compound & symmetry & case & functional & result \\
\hline
ZnO & R3m & - & r2SCAN & mean phonon frequency (Zn) 185 cm-1; mean phonon frequency (O) 452 cm-1 \\
SrMn2(PO4)2 & R-3 & at 300 K & r2SCAN+U & cubic forces at classical thermal displacements percent of harmonic 14; four phonon percent of heat carrying phonons scattering 21; tunnelling percent of conductivity 26 \\
Ga$_2$GeS & I-42d, #122 & - & r2SCAN & largest Pockels coefficient 4.10 pm/V; largest n3r 150 pm/V; largest n3r over the permittivity along the field 9.75 pm/V \\
YFe$_6$Ga$_6$ & Immm, #71 & - & r2SCAN & rms displacement at 298 K (Ga, a) 0.085 Å; rms displacement at 298 K (Ga, b) 0.074 Å; rms displacement at 298 K (Ga, c) 0.084 Å \\
monoclinic Ga2S3 & Cc & at 600 K & r2SCAN & lattice thermal conductivity 3.6 W/(m K); isotopically pure lattice thermal conductivity 3.6 W/(m K); lattice thermal conductivity in 100 nm grains 2.3 W/(m K); lattice thermal diffusivity 2.0 mm²/s; isochoric heat capacity 1.83 MJ/(m³ K); heat capacity weighted anharmonic linewidth percent of frequency 2.6 \\
La$_2$Al$_2$GeS$_8$ & Cmc2$_1$, #36 & T/K = 300 & r2SCAN & lattice thermal conductivity within one 100 nm grain (a) 1.4 W/(m K); lattice thermal conductivity within one 100 nm grain (b) 1.6 W/(m K); lattice thermal conductivity within one 100 nm grain (c) 0.92 W/(m K) \\
Fe-langasite Sr$_3$Fe$_3$SbSi$_2$O$_{14}$ & - & - & r2SCAN+U & rms displacement along one axis at 0 K (Sr) 0.043 Å; rms displacement along one axis at 0 K (Fe) 0.042 Å; rms displacement along one axis at 0 K (Sb) 0.032 Å; rms displacement along one axis at 0 K (Si) 0.044 Å; rms displacement along one axis at 0 K (O) 0.062 Å \\
Ba$_2$YO$_3$F & P4/nmm, #129 & electrons in the conduction band & HSE06+SOC & highest power factor over relaxation time (300 K) 4.0 ×10¹⁰ W/(m K² s); highest power factor over relaxation time (600 K) 8.9 ×10¹⁰ W/(m K² s); highest power factor over relaxation time (900 K) 15 ×10¹⁰ W/(m K² s) \\
Sr$_2$WN$_3$ & P-1, #2 & - & HSE06+SOC & undoped conductivity over relaxation time (best conducting, 900 K) 0.00045 ×10¹⁸ per Ω m s; undoped conductivity over relaxation time (second, 900 K) 0.00036 ×10¹⁸ per Ω m s; undoped conductivity over relaxation time (third, 900 K) 0.00031 ×10¹⁸ per Ω m s \\
orthorhombic YAlO$_3$ & - & - & r2SCAN & band gap's slope at 300 K (by thermal expansion) -0.05 meV/K; band gap's zero point shift (by thermal expansion) -19 meV; band gap's shift at 300 K (by thermal expansion) -27 meV \\
La$_5$InSe$_8$ & I-4, #82 & - & r2SCAN & powder d 15.0 pm/V; largest d with pump and harmonic polarised alike 20.5 pm/V; Miller ratio 0.025 pm/V \\
Al$_2$Se$_3$ & Cc, #9 & electrons in the conduction band & r2SCAN+SOC & highest power factor over relaxation time (with a coefficient of at least 100 microvolt per K, 300 K) 16 ×10¹⁰ W/(m K² s) \\
ordered Mg$_{0.5}$Cd$_{0.5}$Se & P-4m2, #115 & T/K = 300 & r2SCAN+rVV10 & median free path (heat carriers) 74 nm; median speed (heat carriers) 1.9 km/s; median lifetime (heat carriers) 39 ps \\
Ca$_2$Sn$_3$O$_8$ & C2/m, #12 & - & r2SCAN & mean phonon frequency (Ca) 220 cm-1; mean phonon frequency (Sn) 210 cm-1; mean phonon frequency (O) 440 cm-1 \\
ZnP$_2$ & Pna2$_1$, #33 & - & r2SCAN & rms displacement along one axis at 0 K (Zn) 0.045 Å; rms displacement along one axis at 0 K (P) 0.047 Å \\
SbP$_3$O$_9$ & Cc, #9 & - & r2SCAN & strongest infrared line 1031 cm-1; strongest infrared line's intensity 1254 km/mol; total infrared intensity 12836 km/mol; highest polar longitudinal frequency 1328 cm-1 \\